Ti5As3 [Pnma] was studied in DFT (r2SCAN), where its closest Ti–As contact distance equals 2.48 Å.
The Y 3d XPS peak of B5Y2 [P21/c] (reference: yttrium, in space group 194) was studied in DFT (r2SCAN), where its BE relative to EF equals 155.61 eV, its core-level binding energy shift equals -0.19 eV, its core-level shift excluding final-state screening equals -0.65 eV and its screening contribution to the core-level shift equals 0.45 eV.
Within r²SCAN+rVV10 and r²SCAN, BaBi2CaMg [Cmc21] is found to have an averaged LO-phonon energy ELO of 17 meV.
BaGeSi3O9 [P-6c2] was studied in DFT (r2SCAN), where its u_rms of Ba along c at 298 K equals 0.121 Å, its √⟨u_⊥c²⟩ of Ba at 298 K equals 0.087 Å, its u_rms of Ge along c at 298 K equals 0.056 Å, its √⟨u_⊥c²⟩ of Ge at 298 K equals 0.064 Å, its u_rms of Si along c at 298 K equals 0.064 Å and its √⟨u_⊥c²⟩ of Si at 298 K equals 0.060 Å.
Within r²SCAN with spin–orbit coupling, marcasite-type RuAs2 [Pnnm] (remark: The undoped crystal's own electrons and holes change the coefficient by 10 μV/K or more up to 10¹⁸ per cm³ at 600 K and up to 10²⁰ at 900 K, and the second set's often at heavier doping and lower temperature too. Those values hang on the gap, and on giving electrons and holes the same relaxation time. r2SCAN usually makes a gap too narrow. HSE06 gives these bands a gap of 0.97 eV) is found to have a Seebeck tensor component Saa at 300 K without doping of 144 uV/K, a Seebeck tensor component Saa at 600 K without doping of 28 uV/K, a Seebeck tensor component Saa at 900 K without doping of -18 uV/K, a thermoelectric power of the undoped crystal parallel to the b axis at 300 K of 734 uV/K, a thermoelectric power of the undoped crystal parallel to the b axis at 600 K of 353 uV/K and a thermoelectric power of the undoped crystal parallel to the b axis at 900 K of 220 uV/K.
Sr3Sc4O9 [R3] was studied in DFT (r2SCAN), where its electronic part of the relative permittivity (εel) equals 4.01, its ionic permittivity equals 27.7, its optical index n equals 2.00, its birefringence magnitude equals 0.045, its optical reflectivity at photon energies below Eg equals 0.111 and its electronic polarizability αe equals 26.2 Å³ per formula unit.
The Mg 2p3/2 core level of Bi2MgHfO6 [P21/c] was studied in hybrid DFT (HSE06), where its binding energy relative to the valence band maximum equals 47.61 eV.
Within DFT (r2SCAN), SrLaAgSi3 [Fmmm] is found to have an a-axis resistivity at 300 K of 70 micro-ohm cm, a b-axis resistivity at 300 K of 150 micro-ohm cm and a c-axis resistivity at 300 K of 58 micro-ohm cm.